Computed values

Within PET-MAD-S 1.6 (machine-learned potential), AlB<sub>3</sub>N<sub>3</sub>P (Pmm2, #25) (remark: doubtful: it includes the strain energy of another functional's geometry) is found to have a formation enthalpy of -0.31 eV atom⁻¹.